Simulation summary

Task: estimate the DFT (PBEsol) result for Nb8MnReMo2 (C2/m).
Answer: electronic density of states near the Fermi level (within about 0.4 eV) 0.664 states/eV per atom and mixing energy relative to Nb4ReMo and Nb4MnMo in the Cmmm structure 2.658 meV/atom

Task: estimate the r2SCAN meta-GGA result for Mo7CrN8 (No. 156).
Answer: electronic density of states near the Fermi level (within about 0.4 eV) 0.390 states/eV per atom

Task: estimate the optB86b-vdW result for Cu incorporated on the Cd sublattice in CdO (No. 225) (1 in every 16 substituted).
Answer: electronic density of states near the Fermi level (within about 0.4 eV) 0.124 states/eV per atom, cell spin magnetic moment 0.000 μB and max. atomic spin moment m_s 0.000 μB

Q: What does WC give for B2 PdCu (No. 221)?
A: The electronic density of states near the Fermi level (within about 0.4 eV) is 1.121 states/eV per atom.